Computed values

## a-HfO$_{2}$ (6.7 OH/nm²), reaction [C7H8N]* + HfCl4 → Cl* + [C7H8N]HfCl3 at a full inhibitor layer of p-toluidine (bound by toluidine + OH* → C7H8N* + H2O; 4.2 per nm²), 1.19 nm² slab cell, gas phase at 10 Pa
transition-state theory on ωB97M-V//r2SCAN+rVV10 results
remark: not checked against measurements; an unconfirmed saddle; one patch of a glass that a learned potential made; with estimated vibrations
log10 of the net turnover frequency in s⁻¹ at 150 °C, neglecting competing reactions: -9.6
log10 of the net turnover frequency in s⁻¹ at 250 °C, neglecting competing reactions: -8.0
log10 of the net turnover frequency in s⁻¹ at 350 °C, neglecting competing reactions: -7.0